Simulation summary

When ordered Sr0.5Ca0.5S [R-3m, rhombohedral] is calculated with r2SCAN and r2SCAN+rVV10, the static k value is 10.
When LiScAs2O7 [C2, monoclinic] is calculated with r2SCAN meta-GGA, the computed energy gap is 4.7 eV.
When HgCdSe2 [Pmn21] is calculated with HSE06 + SOC, the equilibrium electron-hole pair density of the undoped crystal at 300 K is 4.3e+13 cm^-3, the equilibrium electron-hole pair density of the undoped crystal at 600 K is 3.5e+16 cm^-3 and the equilibrium electron-hole pair density of the undoped crystal at 900 K is 4.5e+17 cm^-3.
When BaSrMgSe3 [Pnma, orthorhombic] is calculated with r2SCAN+rVV10, the heat capacity per unit mass at constant volume and 298 K is 0.294 J/(g K).
When p-type conduction in NaSrAs [P-62m, hexagonal] is calculated with r2SCAN + SOC, the thermopower at 300 K for a doping level of 1e+18 cm⁻³ is 435 μV/K, the thermopower at 300 K for a doping level of 1e+19 cm⁻³ is 244 μV/K, the thermopower at 300 K for a doping level of 1e+20 cm⁻³ is 96 μV/K and the thermopower at 300 K for a doping level of 1e+21 cm⁻³ is 62 μV/K.
When AgAlCr4Se8 [F-43m, cubic] (at 300 K) is calculated with r2SCAN meta-GGA, the 50% quantile of the κL-weighted phonon frequency distribution for a 100 nm grain size is 48 cm-1 and the 90% quantile of the κL-weighted phonon frequency distribution for a 100 nm grain size is 127 cm-1.
When InSiTe3 [P-31m, trigonal] (at 300 K) is calculated with r2SCAN+rVV10, the median mean free path of heat-carrying phonons is 39 nm, the median heat-carrier speed is 1.9 km s⁻¹ and the thermal-conductivity-weighted median phonon lifetime is 18 ps.
We ran r2SCAN meta-GGA on K3AlO3 [C2/m, monoclinic] and found that its atomic volume is 17 A^3/atom.